DFT results

Q: What does DFT (r2SCAN) give for the (100) facet of tetragonal AlPd2LaMg [P4/nmm, #129] (12.8 Å thick)?
A: The surface formation energy is 1.1 J m-2.

Q: What does vdW-DF2 give for the (110) facet of tetragonal Sc3BC3 [P4/mmm, #123] (11.7 Å thick) (remark: doubtful: it includes the strain energy of another functional's geometry)?
A: The surface formation energy is 1.1 J m-2.